First-principles data

Sc3N2 (P-3m1), C substituting for N, 1 in 14 / HSE06 hybrid DFT (remark: doubtful: it includes the strain energy of another functional's geometry) / substitution energy: 2.22 eV
TiCoNi₆ (P4/mmm, #123), iron substitutional on nickel (Fe_Ni) (site 1 of 2), substitution level 1/24 / r2SCAN meta-GGA / cell parameter a: 5.011 angstrom / lattice parameter c: 3.538 angstrom / mean distance between the dopant and its 12 nearest neighbours: 2.515 angstrom / volume change per atom: 0.430 %
TiNbV4 (F-43m), Zr substituting for Nb, 1 in 4 / r2SCAN meta-GGA / DOS near E_F (about ±0.4 eV): 1.729 states/eV per atom
CsGaSe₂ (C2/c, #15), neutral vacant cesium site (Va_Cs), 32-atom simulation cell / mBEEF / theoretical largest energy gap near the Fermi level: 3.145 eV / theoretical energy separation between the highest filled and lowest empty states: 0.000 eV
Hf₂ZrCN₂ (Immm, #71), (010) face, 11.4 Å thick layer / r2SCAN+SOC / γ_surf: 1.71 J m⁻²
K₂AuBi (Cmcm, #63), silicon substitutional on bismuth (Si_Bi), substitution level 1/8 / HSE06 hybrid DFT / substitution energy: 1.56 eV
Ir5RhAl6 (Cmmm), (010) surface, 19.0 Å film / MS0 / DOS near E_F (about ±0.2 eV): 0.253 states/eV per atom
MgY₂Ag (Fm3̄m, #225), neutral magnesium-on-silver antisite defect (Mg_Ag), 32-atom simulation cell / DFT (PBEsol) / DOS near E_F (about ±0.4 eV): 1.042 states/eV per atom